Calculations on AlN (aluminium nitride) (#194) (-0.75% uniaxial strain along [11-20]) with GGA-PBEsol yield a harmonic mean of the directional hole effective masses of 0.682 m0, a strain energy of 0.853 meV per atom and a uniaxial stress (+ tensile, − compressive) of -4.218 GPa.

Calculations on KBiTi2O6 (Amm2) (on the lattice of KBiHf2O6) with GGA-PBE yield a harmonic mean of the directional hole effective masses of 1.716 m0.

With GGA-PBEsol, we obtain for W3MoS8 (tungsten molybdenum sulfide) (#187) (+0.75% shear strain between [1-100] and [0001]) a harmonic mean of the directional hole effective masses of 0.639 m0.

Calculations on YSc2InN4 (yttrium scandium indium nitride) (#25) (+2% biaxial strain in the (001) plane, other dimensions held) with r²SCAN yield a harmonic mean of the directional hole effective masses of 0.391 m0, a strain energy of 13.60 meV per atom and a mean biaxial stress (tension positive) of 8.635 GPa.

With GGA-PBEsol, we obtain for PbCdSe2 (lead cadmium selenide) (#8) a harmonic mean of the directional hole effective masses of 0.707 m0.

Calculations on Al2SeS (#187) with LDA yield a harmonic mean of the directional hole effective masses of 0.465 m0, an isotropic shear modulus μ (Hill approximation) of 20.67 GPa, an isotropic Young's modulus in the Voigt–Reuss–Hill (VRH) scheme of 51.74 GPa, an elastic stiffness c11 of 105.7 GPa and an elastic stiffness c12 of 27.97 GPa.

With GGA-PBEsol, we obtain for an isolated sheet of PbSeO3 (lead(II) selenite) a harmonic mean of the directional hole effective masses of 2.246 m0.

With mBJ, we obtain for Zr2GeSiO8 (#82) (remark: doubtful) a harmonic mean of the directional hole effective masses of 1.778 m0.

With LDA, we obtain for BaCaSn2O6 (barium calcium tin oxide) (#123) (remark: doubtful) a harmonic mean of the directional hole effective masses of 1.675 m0.

Calculations on an isolated sheet of SnGeSb4Te8 (+2% uniaxial strain along a shortest lattice vector) with GGA-PBEsol yield a harmonic mean of the directional hole effective masses of 0.370 m0, a strain energy of 2.198 meV per atom and a 2D uniaxial stress σ (positive in tension) of 1.583 N/m.

Calculations on AgCu3O2 (silver copper oxide) (#64) (+1% biaxial strain in the (001) plane) with LDA yield a harmonic mean of the directional hole effective masses of 0.295 m0 and a strain energy of 0.380 meV per atom.

With GGA-PBE, we obtain for Ga3AlPAs3 (Cm) a harmonic mean of the directional hole effective masses of 0.120 m0.